First-principles data

When the CsCl-type RuSi(110) / 7 atomic planes of N-terminated rock-salt TiN(111) / CsCl-type RuSi(110) junction (listed from the bottom up, matched at 7:11:7 surface cells, strained by up to 2.6%, each crystal's close-packed rows turned from the last one's by 17° then 17°) is calculated with r²SCAN (remark: an idealized interface), the net Bader charge per area of the lower RuSi is 7.2 e/nm², the net Bader charge per area of the TiN is -14.1 e/nm² and the net Bader charge per area of the upper RuSi is 6.9 e/nm².